[r²SCAN+rVV10] Cd2InSb5 (cadmium indium antimonide) in C2/m: energy of formation = 0.05 eV per atom